| Crystal | Space group | Case | experiment | Theory | Remark | Result |
|---|---|---|---|---|---|---|
| YTa7O19 (yttrium heptatantalate) | P-6c2 | - | - | DFT (r2SCAN) | - | average volume per atom 12.3 Å³ per atom |
| Ni6HfSi4 | P-6m2 | - | - | DFT (r2SCAN) | - | E_form -0.64 eV per atom |
| rock-salt magnesium selenide | Fm-3m | - | MgSe (zinc blende, F-43m): band gap 4.05 eV (300 K) | hybrid DFT (HSE06) | - | theoretical VBM–CBM gap 2.66 eV |
| Zn24Se6S17 | Pm | - | - | G0W0 from r2SCAN (with r2SCAN's spin-orbit coupling added) | - | theoretical lowest direct G₀W₀ quasiparticle gap including SOC 2.89 eV; theoretical difference between the direct and fundamental band gaps (G0W0+SOC) 0.00 eV |
| AlMn6Si | P4/mmm | - | - | DFT (r2SCAN) | - | maximum on-site magnetic moment 3.55 μB; saturation magnetization 0.35 T; magnitude of the spin polarization at the Fermi level 77 %; ferromagnetic stabilization energy relative to the lowest competing magnetic order -195 meV per magnetic atom |
| Sc2Cu2Ag | I4/mmm | - | - | DFT (r2SCAN) | - | theoretical VBM–CBM gap 0.00 eV |
| CeCa2LiSeS3 | Pnma | - | - | DFT (r2SCAN) | - | theoretical direct band gap 0.69 eV |
| ordered Hg0.5Zn0.5GeO3 | C2/c | - | - | DFT (r2SCAN) | - | magnetic moment 0.00 μB/atom |
| Cu3Au-type Pt3Ge(111) | - | - | - | DFT (r2SCAN) | perhaps lowered by a distortion | specific surface energy 1.20 J m⁻² |
| AlGaB2O5 | P1 | without spin polarization | - | DFT (r2SCAN) | - | E_form -2.39 eV per atom |
| Mg7YSr3LiN8 | P3m1 | - | - | DFT (r2SCAN) | - | theoretical VBM–CBM gap 2.48 eV |
| SnPdPr2O7 | Imma | - | - | DFT (r2SCAN) | - | mass density 6.99 g/cm³; E_hull (compound itself excluded from the hull) 8 meV/atom |